DFT results

| crystal | space group | system | theory | remark | result |
|---|---|---|---|---|---|
| Sr8BiSb3O2 | Amm2 | - | MACE-MPA-0 (machine-learned potential) | - | S-wave velocity of the polycrystalline material 2.287 km/s; elastic-constant Debye temperature T_D 239.6 K |
| hexagonal close-packed Al | - | - | r²SCAN | - | N(E) within ~0.4 eV of E_F 0.376 states/eV per atom |
| V2Ti2O7 | P-1 | (010) surface, 5.0 Å film | HSEsol | - | maximum spin magnetic moment on a single atom 1.859 Bohr magnetons |
| NiPtCo2 (100) surface | I4/mmm | 5.4 Å slab | r²SCAN | - | work function 4.83 eV |
| Fe3Mn (100) surface | I4/mmm | 5.1 Å slab | HSE | doubtful | work function 4.21 eV |
| CoNi3GeSi3 | R3 | - | r²SCAN | - | N(E) within ~0.4 eV of E_F 0.330 states/eV per atom |
| VNb3N4 (11-20) surface | P3m1 | 4.7 Å slab | HSE12+SOC | doubtful | electron affinity χ 3.13 eV |
| PdGdKO3 (100) surface | C2/m | 6.3 Å slab | HSE | - | electron affinity χ 1.83 eV |